Relaxed structures from a DFT study of Ge on Y's site next to Ge on Y's site in Y2O3 (Ia-3); on the Y site with 6 O at a mean 2.28 Å and the Y site with 6 O at a mean 2.28 Å

They can include metastable forms, forms that only their symmetry keeps from distorting, and reference structures, such as a clean host or a free molecule. Many lattices were held, and may come from another functional. Learned potentials proposed many of the starting structures, and made any amorphous part.

A supercell with the defect (2 Ge, 96 O and 62 Y atoms, charge -1, net moment 1 μB), relaxed in HSE06:
160
Lattice="0 -10.6089 -10.6089 -10.6089 10.6089 0 10.6089 0 -10.6089" pbc="T T T"
O 6.755 -6.688 -20.2
O 9.304 -8.87 -19.665
O 1.399 -1.125 -19.681
Y 7.604 -5.333 -18.584
Y -2.275 0.068 -18.608
Y 5.303 -2.66 -18.228
Y -0.024 2.671 -18.222
O 9.216 -6.331 -17.374
O 3.924 -4.27 -17.405
O 1.374 1.039 -17.411
O 6.343 -6.814 -17.302
O 1.055 -3.834 -17.279
O -1.04 -1.49 -17.316
O 6.784 -3.94 -16.972
O 3.8 -1.386 -16.979
O -1.495 1.364 -16.886
Y 7.954 -7.611 -15.908
Y 0.009 -5.323 -15.894
Y 5.302 -5.319 -15.924
Y 2.657 -3.009 -15.91
Y -2.638 -2.297 -15.93
Y -0.001 -0.001 -15.918
Y 5.295 -0.005 -15.918
Y 2.64 2.309 -15.918
O 3.813 -6.721 -14.859
O -1.477 -3.918 -14.881
O 9.12 -3.915 -14.864
O 1.493 -1.389 -14.872
O -3.862 1.384 -14.856
O 6.316 -1.502 -14.558
O 4.263 -3.834 -14.536
O -4.258 -1.494 -14.541
O 1.038 1.487 -14.536
O -1.051 3.813 -14.525
O 3.89 -9.649 -14.351
O 6.675 -6.351 -14.418
O 1.389 -4.263 -14.414
O -1.388 -1.043 -14.424
O 3.905 1.042 -14.436
Y 5.302 -7.927 -13.586
Y -0.002 -2.655 -13.613
Y -2.287 -5.313 -13.255
Y -3.016 0.003 -13.266
Y 2.299 -0.005 -13.267
Y 7.601 0.032 -13.273
Y -2.294 5.313 -13.264
Ge 2.699 -10.434 -13.185
Y 3.006 -5.309 -13.249
Y 0.055 -8.025 -12.965
Y -5.304 -2.661 -12.94
Y 5.308 -2.648 -12.921
Y -0.004 2.648 -12.916
O -6.769 -0.91 -12.169
O 2.148 -9.108 -12.14
O 1.402 -6.344 -12.069
O -3.938 -4.243 -12.12
O 6.698 -4.243 -12.098
O 3.909 -1.062 -12.117
O -1.393 1.04 -12.107
O 1.38 4.254 -12.103
O 4.324 -6.736 -11.979
O -1.048 -3.797 -11.992
O 1.035 -1.488 -11.996
O -4.266 1.5 -11.985
O 6.26 1.47 -12.003
O 4.245 3.829 -11.997
O -1.066 6.752 -12.003
O 3.822 -3.919 -11.652
O -3.87 -1.373 -11.659
O 6.8 -1.381 -11.651
O 1.482 1.376 -11.66
O -1.485 3.914 -11.651
O -1.48 -6.633 -11.64
Y 7.989 2.305 -10.666
Y 2.713 -7.591 -10.622
Y 0.002 -5.329 -10.613
Y 5.331 -5.269 -10.598
Y -2.659 -3.003 -10.616
Y -7.974 -2.343 -10.594
Y 2.64 -2.313 -10.614
Y -5.304 0.041 -10.583
Y -0.006 -0.007 -10.613
Y 5.291 -0.006 -10.622
Y -2.645 2.311 -10.608
Y 2.645 2.994 -10.612
Y 0.005 5.306 -10.625
Y -2.614 7.629 -10.644
Ge 0.171 10.256 -10.489
O 1.489 -3.927 -9.565
O -1.504 -1.381 -9.59
O 3.788 1.372 -9.561
O -3.796 3.936 -9.554
O -1.335 9.268 -9.628
O -6.788 1.393 -9.537
O 1.519 6.651 -9.55
O -6.345 -1.483 -9.263
O 1.076 -6.81 -9.231
O -4.27 -3.821 -9.24
O 4.24 -1.515 -9.235
O -1.051 1.486 -9.242
O 1.035 3.804 -9.236
O -4.214 6.824 -9.233
O -1.395 -4.261 -9.124
O 1.367 -1.054 -9.129
O 6.63 0.987 -9.131
O -3.933 1.054 -9.125
O -6.657 4.269 -9.126
O 3.919 4.25 -9.129
O -1.366 6.359 -9.122
Y -0.013 -2.661 -8.305
Y 5.309 2.625 -8.325
Y -5.292 2.67 -8.288
Y 0.011 7.914 -8.271
Y 2.305 -5.31 -7.96
Y -7.613 0.016 -7.951
Y -2.309 -0.007 -7.954
Y 2.991 -0.015 -7.961
Y -2.983 5.313 -7.95
Y 2.313 5.278 -7.956
Y -0.012 2.637 -7.611
Y -5.298 7.957 -7.619
O -3.947 -1.048 -6.813
O 1.376 1.038 -6.848
O -1.372 4.269 -6.785
O -6.666 6.336 -6.818
O -3.912 9.577 -6.8
O 1.039 -3.841 -6.708
O -1.087 -1.5 -6.716
O -6.358 1.496 -6.687
O 4.262 1.471 -6.668
O -4.244 3.821 -6.679
O 3.833 -1.393 -6.356
O -1.524 1.387 -6.382
O 1.497 3.917 -6.363
O -3.806 6.691 -6.351
O -9.113 3.938 -6.334
Y -0.001 -5.292 -5.294
Y -2.655 -2.308 -5.308
Y 0.008 -0.006 -5.277
Y 2.603 2.299 -5.324
Y -2.637 2.994 -5.283
Y -5.297 5.306 -5.307
Y -7.98 7.602 -5.315
Y -5.288 10.582 -5.344
O 1.339 -1.516 -4.446
O -3.851 1.387 -4.292
O -6.798 3.927 -4.27
O 0.933 1.624 -4.11
O -1.035 3.84 -3.905
O -6.339 6.79 -3.929
O -1.42 -1.052 -3.823
O -3.923 4.261 -3.808
O -9.227 6.332 -3.798
Y 0.014 -2.592 -3
Y -5.316 2.647 -3.009
Y -7.612 5.304 -2.666
O -1.511 1.255 -1.72
O -6.791 6.726 -1.069
O -9.766 8.938 -1.099
Y -5.305 5.294 -0.01
